Computed values

Calculations on an O atom (bonded to 2 In and 1 Ga; 3.37 Å from the defect) at interstitial H (charge +1; as a hydroxyl; nearest metals In at 2.5 Å, Zn at 2.6 Å, In at 2.6 Å, Zn at 2.7 Å and Ga at 2.9 Å) in low-density amorphous InGaZnO4 (5.53 g/cm³) with DFT-r2SCAN (remark: such values missed their lab check; a learned potential made the glass; includes a lasting rearrangement of the glass; the sign means little, as η is near 1) yield a quadrupole coupling C_Q of ¹⁷O of -4.99 MHz and a field-gradient asymmetry η of 0.99.

With DFT-r2SCAN, we obtain for Hf0.5Zr0.5O2 in the tetragonal P42/nmc structure with Gd replacing 12.5% of the cations, charge-balanced by vacancies on 3.12% of the O sites (ε_xx = ε_yy = +2% referred to the polar phase's (111) plane, this phase's own lowest-energy orientation, one SQS realization, Hf14Zr14Gd4O62) (remark: not checked against measurements; the tetragonal cell is distorted, and is tetragonal only on average) a mean optical permittivity of 4.74.